The jump of one host Sc atom into a neighboring Sc vacancy in ScAl (Pm-3m) (3.37 Å jump with fractional vector 1, 0, 0) was studied in RPBE (remark: not checked against measurements; may depend on the cell's size; the crystal distorts easily, so it may depend on the cell), where its migration barrier equals 1.31 eV.
the gas-phase dissociation AlMe2(NEtMe)⁻ → AlMe(NEtMe) + CH3⁻ was studied in ωB97M-V//ωB97X-D3(BJ) (remark: not checked against measurements; the ion is at best metastable), where its ΔE_diss(0 K) equals 3.34 eV.
the Si-N hydrolysis step in acidic wet etching of SiCN (modeled by the Si(NH2)3-NHSi(CH3)3 cluster) with aqueous H3O⁺ (3 further explicit waters, etchant at 1 mol/L, associative path) was studied in ωB97M-V/SMD//B3LYP-D4 (remark: this method missed its lab check; probably overstates the barrier, as another protonated group would leave first; ωB97M-V's Si-N barriers are far below those from measured etch rates), where its gas-phase electronic contribution to ΔG‡ at 25 °C equals 40.4 kJ/mol, its continuum solvation contribution to the Gibbs energy of activation at 25 °C equals 22.5 kJ/mol, its zero-point component ΔE_ZPE of the Gibbs activation energy at 25 °C equals -11.1 kJ/mol, its ΔH_therm contribution to ΔG‡(25 °C) equals -3.0 kJ/mol and its entropic barrier −TΔS‡ at 25 °C equals 8.5 kJ/mol.
an unsupported 8-cation-layer (101) slab cleaved from ferroelectric o-HfO2 (Pca21) (polar axis c, at -3% biaxial strain, bare, faces named by its polarization as cut) was studied in r²SCAN+rVV10 (remark: not checked against measurements; the film left that phase as it relaxed, and what it became depends on the search), where its surface excess stress per side of the slab, parallel to the 4.86 Å cell axis (negative if compressive) equals 0.75 N/m, its excess stress per surface transverse to the 4.86 Å cell edge (positive values tensile) equals 19.80 N/m and its per-face excess shear stress magnitude along the 4.86 Å cell vector equals 0.02 N/m.
The band of the umbrella of CH3 bonded to N (2 modes per cell) at the reacting site after the step O-H* + SiMe3(NMe2) → O-SiMe2(NMe2)* + CH4 on a-SiO2 terminated by OH at an areal density of 4.1 nm⁻² (1.5 nm² cell) was studied in r²SCAN+rVV10 (remark: not checked against measurements; one small patch, and a learned potential made the glass; noisy force constants; the product may have lower forms), where its infrared intensity I⊥ (per cell, field perpendicular to the surface plane) equals 1.0 km/mol.
Within ωB97M-V//PBE0-D3(BJ), the gas-phase reaction BCl3(PMe3) → BCl3 + PMe3 (remark: this method missed its lab check) is found to have a bond dissociation energy at 298 K (as an enthalpy) of 120.8 kJ/mol, a reaction Gibbs free energy at 298 K and 1 bar of 72 kJ/mol, a reaction Gibbs free energy at 500 K and 1 bar of 37 kJ/mol and a reaction Gibbs free energy at 700 K and 1 bar of 3 kJ/mol.
Within rev-vdW-DF2, an ordered monolayer of the amine C6H7N (R-NH2 → RNH2*, R = phenyl) on bare anatase TiO2(101) (2.58 molecules per nm², 1 per cell) (remark: this kind of calculation missed its lab check) is found to have a coating thickness t (highest atom of the surface before coating to highest atom of the monolayer, H ignored) of 3.5 angstrom.
Within HSE06 on r²SCAN geometries, an O atom (bonded to 2 Ga and 1 Zn at 1.84 to 1.99 Å) in amorphous In-Ga-Zn oxide (In:Ga:Zn = 1:4:1) (defect-free, quenched sample 2) (remark: such values missed their lab check; a learned potential made the glass) is found to have a C_Q(¹⁷O) of 5.77 MHz.
A Cl atom (in Cl2Si; bonded to Si, and to Co of the surface) of reacted SiHCl3 (split into Cl2Si (on Co), H (on Co) and Cl (on Co)) on clean Co(0001) surface (coverage 1.19 per nm²) was studied in r²SCAN on r²SCAN+rVV10 geometries (remark: other products may be lower), where its Q_Bader of Cl (ground state) equals -0.71 e, its net Bader charge of the core-ionized chlorine atom, core-hole charge included equals -0.09 e and its increase in the adsorbate's Bader electron population with the core hole (an overestimate of the charge transfer) equals 0.72.
Within LAK, the nickel zinc germanide Ni2Zn3Ge (Fd-3m) (r2SCAN structure) is found to have a Sharvin conductance per unit area through the (001) plane of 0.551 ×10¹⁵ S/m², a Sharvin conductance per unit area through the (110) plane of 0.558 ×10¹⁵ S/m² and a Sharvin conductance per unit area through the (111) plane of 0.554 ×10¹⁵ S/m².
Within r²SCAN + spin-orbit coupling, the scandium ruthenium carbide ScRu3C (Pm-3m) (remark: not checked against measurements) is found to have a SF, summed over both spins of 23.3 Å⁻², an average Fermi velocity of 4.95 ×10⁵ m/s and a DOS at EF of 0.455 states/(eV atom).
the gas-phase reaction Bi(OiPr)3 + H2O → Bi(OH)(OiPr)2 + iPrOH was studied in CCSD(T)//PBE0-D3(BJ) (remark: not checked against measurements; the barrier from the reactants' complex may be much higher), where its ΔH^‡ at 298 K for one step, referenced to isolated reactants equals 21.8 kJ/mol.